Computed values

1. LaCo₂SiN in #63, keeping the LaMn₂SiN lattice: GGA-PBEsol density of states within about 0.2 eV of the Fermi energy 0.838 states/eV per atom, degree of spin polarisation around E_F 29.83 %
2. CoAg₂Cu₂ in #139, -1% (001) biaxial strain: GGA-PBEsol density of states within about 0.2 eV of the Fermi energy 0.760 states/eV per atom, degree of spin polarisation around E_F -62.71 %, largest single-site spin moment (m_max) 1.503 μB, m_L (most magnetic element) 0.110 μB, strain energy 0.842 meV/atom, mean in-plane stress (negative in compression) -0.757 GPa
3. Ta₄SnC₂As in #187: r²SCAN+SOC density of states within about 0.2 eV of the Fermi energy 0.357 states/eV per atom
4. LiMgIr4Sn4 in Pmm2: mTASK density of states within about 0.2 eV of the Fermi energy 0.357 states/eV per atom